Formula; Space group; Case; Functional; Remark; Result
D022 TaAl3; No. 139; -; HSEsol; -; density of states within about 0.4 eV of the Fermi energy 0.124 states/eV per atom
monoclinic ZrTaC2; No. 12; neutral interstitial carbon (C_i), supercell of 32 atoms; GGA-PBEsol; -; density of states within about 0.4 eV of the Fermi energy 0.254 states/eV per atom
GeCr2VSeS5; P1; -; GGA-PBEsol; -; "density of states within about 0.4 eV of the Fermi energy 0.420 states/eV per atom; electron spin polarization in an energy window around E_F 60.00 %; highest spin magnetic moment among all atomic sites 2.598 μB; energy relative to the composition-weighted average of GeCr2VSe6 and GeCr2VS6 in their R3 forms 9.655 meV/atom"
cubic YCu6O8Cl; No. 225; -; SG4; -; density of states within about 0.4 eV of the Fermi energy 0.478 states/eV per atom
Sr5Au2Ga; Fmmm; neutral Sr vacancy (9-fold site), 32-atom cell; r2SCAN-L; -; density of states within about 0.4 eV of the Fermi energy 0.736 states/eV per atom
monoclinic Ti2TaMo6; No. 12; -; r²SCAN; -; density of states within about 0.4 eV of the Fermi energy 0.812 states/eV per atom
tetragonal Zr2PdCu3In2; No. 115; zinc replacing indium (ZnIn), 1 out of 8; HSEsol; -; density of states within about 0.4 eV of the Fermi energy 0.223 states/eV per atom
rhombohedral VTiCN; No. 160; neutral nitrogen vacancy (Vac_N) (next to 3 Ti and 3 V), supercell of 32 atoms; GGA-PBEsol; -; density of states within about 0.4 eV of the Fermi energy 0.465 states/eV per atom
1T-TaS2; -; tin replacing tantalum (SnTa), 1 out of 18; optB88-vdW; doubtful: the cells may differ in a second way, such as a distortion that only some of them made, so their differences needn't come from the stated change; density of states within about 0.4 eV of the Fermi energy 0.441 states/eV per atom
monoclinic LaAg6Al6; No. 12; -; HSE12s; -; density of states within about 0.4 eV of the Fermi energy 0.266 states/eV per atom
orthorhombic Ti2Ru3Ir3Al4; No. 44; iron replacing iridium (FeIr) (next to 6 Al, 4 Ir, 2 Ru and 2 Ti), 1 out of 6; GGA-PBEsol; -; density of states within about 0.4 eV of the Fermi energy 0.401 states/eV per atom
cubic ZrRuNiIn; No. 216; vanadium replacing zirconium, 1 out of 8; r2SCAN+SOC; -; density of states within about 0.4 eV of the Fermi energy 0.702 states/eV per atom
auricupride (AuCu3); -; silver replacing copper (AgCu), 1 out of 24; GGA-PBEsol; -; density of states within about 0.4 eV of the Fermi energy 0.296 states/eV per atom
La6GeTe5; C2/m; -; GGA-PBEsol; -; density of states within about 0.4 eV of the Fermi energy 0.564 states/eV per atom
monoclinic NiCu5Al4; No. 8; neutral aluminum-on-copper antisite (AlCu) (next to 6 Al, 4 Cu and 2 Ni), supercell of 30 atoms; HSEsol; -; density of states within about 0.4 eV of the Fermi energy 0.228 states/eV per atom
Fe4Co5; I4/mmm; -; r²SCAN; -; "density of states within about 0.4 eV of the Fermi energy 0.563 states/eV per atom; electron spin polarization in an energy window around E_F -53.53 %; highest spin magnetic moment among all atomic sites 2.986 μB"